According to r²SCAN, a Ga dopant on a Si site next to K at an interstitial site in alpha-quartz SiO2 [P3_221, trigonal] (in its lowest form at each charge) (remark: depends on the cell's size; not checked against measurements) has a lowest principal value of the elastic dipole (positive if it expands the crystal) (charge 0) of 7.1 eV, a middle principal value of the elastic dipole (positive if it expands the crystal) (charge 0) of 9.0 eV and a highest principal value of the elastic dipole (positive if it expands the crystal) (charge 0) of 15.7 eV.